With HISS, we obtain for one added water molecule (whole or as two hydroxyls) in amorphous In-Ga-Zn oxide (In:Ga:Zn = 2:1:2) (mean over sites beside voids) (remark: a learned potential made the glass; not checked against measurements, and a related check on crystals missed) an energy as two hydroxyls less that as the whole molecule of -0.30 eV.
With binary-encounter-Bethe (BEB) theory on G0W0 levels//ωB97X-D3(BJ), we obtain for gaseous Hf(NMe2)2(OH)2 (name: bis(dimethylamido)dihydroxohafnium) (remark: not checked against measurements) a total electron-impact ionization cross section at 50 eV of 25.0 Å², a total electron-impact ionization cross section at 70 eV of 26.6 Å², a total electron-impact ionization cross section at 100 eV of 26.1 Å², a total electron-impact ionization cross section at 200 eV of 20.9 Å², a total electron-impact ionization cross section at 500 eV of 12.4 Å² and a total electron-impact ionization cross section at 1000 eV of 7.54 Å².
With r2SCAN+rVV10//rev-vdW-DF2, we obtain for the reaction 5 TiF4(g) + 13 SiH3CH3(g) → Ti5Si3(s) + 10 SiH2F2(g) + 3 H2(g) + 13 CH4(g) (remark: this method missed its lab check, putting depositions too far uphill) an electronic reaction energy of -6.90 eV, a reaction free energy with each gas at 1 bar (200 °C) of -9.75 eV, a reaction free energy with each gas at 1 bar (300 °C) of -10.48 eV and a reaction free energy with each gas at 1 bar (400 °C) of -11.22 eV.
Calculations on the gas-phase protolysis MoO2(acac)2 + HN(CH3)2 → MoO2(N(CH3)2)(acac) + Hacac (Hacac: acetylacetone (enol), acac: acetylacetonate) with ωB97M-V//ωB97X-D3(BJ) yield a Eckart tunneling factor at the highest transition state (100 °C) of 1, a Eckart tunneling factor at the highest transition state (200 °C) of 1, a Eckart tunneling factor at the highest transition state (300 °C) of 1 and a Eckart tunneling factor at the highest transition state (400 °C) of 1.
Calculations on Ga-site Cu impurity at the Lomer edge dislocation with As core in GaAs (gallium arsenide) (#216) (Burgers vector 1/2⟨110⟩, line along ⟨110⟩, glide plane (001), core structure: 5/7 ring, one defect per 16.0 Å of line) with HSE06 on r2SCAN geometries (remark: not checked against measurements; the crystal between the cell's cores is strongly sheared) yield a most stable charge state (at the core, Fermi level 47% of the way up the gap) of -2 e, a most stable charge state (in the bulk, Fermi level 47% of the way up the gap) of -2 e, a transition level above the bulk valence band (0/-1, in the bulk) of 0.12 eV and a transition level above the bulk valence band (-1/-2, in the bulk) of 0.49 eV.
With PBEsol ΔSCF on HSE06 geometries, we obtain for a Zn atom (bonded to 4 O at 1.93 to 2.02 Å; 3.1 Å from the defect's centre; 0.5 Å into the amorphous In3GaZn2O8 from the interface) at an O vacancy with added NH (charge +6; 0.6 Å into the amorphous In3GaZn2O8 from the interface) in a stack of a-Al₂O₃/a-In₃GaZn₂O₈ stack (remark: atoms' shifts narrowly missed their lab check; one small model of the interface; includes a wider rearrangement of the stack; an unsure alignment; atoms move off their sites; the passivant doesn't stay bonded at the defect) a core-level Zn 2p binding-energy shift (relative to the same atom without the defect) of 1.35 eV, an initial-state part of the Zn 2p shift (relative to the same atom without the defect) of 1.44 eV and a final-state (screening) part of the Zn 2p shift (relative to the same atom without the defect) of -0.09 eV.
With CCSD(T)//ωB97X-D3(BJ), we obtain for the gas-phase ion-pair formation e⁻ + ZnH(OSiMe3) → Zn(OSiMe3)⁺ (rearranged) + H⁻ + e⁻ (remark: not checked against measurements) a thermochemical threshold energy at 0 K of 8.87 eV.
With PBEsol + non-self-consistent spin-orbit coupling on rescaled r2SCAN geometries, we obtain for an unsupported (0001) film with a thickness of 1.78 nm, made of Re (rhenium) (#194) (8 atomic layers) a density of states at the Fermi level of 0.600 states/(eV atom).
With DFT-r2SCAN, we obtain for an H atom (neighbours Ga at 1.63 Å (which has 3 O), Zn at 1.89 Å (3 O); nearest O at 2.64 and 2.74 Å) at an O vacancy holding one H (charge +1; as H on metal; the missing O was bonded to 1 In, 1 Ga and 2 Zn; nearest metals Ga at 1.8 Å, Zn at 2.2 Å, In at 2.5 Å, Zn at 2.9 Å and Ga at 3.2 Å) in amorphous In-Ga-Zn oxide (In:Ga:Zn = 1:1:2) (remark: such values missed their lab check, which had only other elements; a learned potential made the glass) a quadrupole coupling C_Q of ²H of 0.068 MHz and a field-gradient asymmetry η of 0.29.
With binary-encounter-Bethe (BEB) theory on G0W0 levels//ωB97X-D3(BJ), we obtain for gaseous (COF)2 (name: oxalyl fluoride) (remark: not checked against measurements) a total electron-impact ionization cross section at 200 eV of 7.12 Å², a total electron-impact ionization cross section at 500 eV of 4.66 Å² and a total electron-impact ionization cross section at 1000 eV of 2.96 Å².
Calculations on an O atom (bonded to 1 In and 3 Zn; 3.04 Å from the defect) at an O vacancy (charge +2; the missing O was bonded to 2 In and 2 Zn; nearest metals Zn at 2.3 Å, Zn at 2.4 Å, In at 2.5 Å, In at 2.6 Å and Zn at 2.9 Å) in indium zinc oxide (amorphous, 1 In per 3 Zn) with DFT-r2SCAN (remark: such values missed their lab check; a learned potential made the glass; the sign means little, as η is near 1) yield a quadrupole coupling C_Q of ¹⁷O of -2.26 MHz and a field-gradient asymmetry η of 0.99.
Calculations on the sulfur–boron complex (S_Ge–B_Ge) in α-germanium (at the measured lattice, charge 0, spin 1/2, about Cs symmetry, nucleus: B with 1 S at 2.01 Å and 3 Ge at 2.13 to 2.18 Å, part of the defect, 4.16 Å from the atom with the most spin) with DFT-HSE06 (remark: in a test radical the isotropic part was over 25% off the all-electron value) yield an isotropic ¹¹B hyperfine coupling a of -1.20 MHz and an axial ¹¹B hyperfine coupling b (A∥ = a + 2b) of 1.03 MHz.